Simulation summary

[optPBE-vdW] InGa3Al2N6 in C2, (100) surface, 9.6 Å film (remark: doubtful: it includes the strain energy of another functional's geometry): surface energy per unit area = 2.13 J/m^2
[r²SCAN] SrNiO3 in P63mc, (10-10) surface, 18.5 Å film: surface energy per unit area = 0.72 J/m^2